Simulation summary

Within HSE12, the lanthanum silver gold oxide La$_6$AgAuO$_{12}$ in C2/m is found to have a calculated bandgap of 3.01 eV.
Within DFT-PBEsol, Au5BiS4 in P-1 is found to have a lowest ω$_{opt}$(Γ) (< 0 if imaginary) of 13.86 cm⁻¹.
Within DFT-r2SCAN, ordered In$_{0.25}$Ga$_{0.25}$Al$_{0.5}$P (100) in I$\bar{4}$2m (t$_{film}$ = 13.9 Å) is found to have a calculated bandgap of 1.51 eV.
Neutral C at an interstitial site in ordered Hf$_{1.5}$Zr$_{1.5}$NbN$_4$ in C2/m (pure-element reservoirs, 48-atom supercell) was studied in r2SCAN+SOC (remark: doubtful: it includes the strain energy of another functional's geometry), where its formation energy equals 5.97 eV.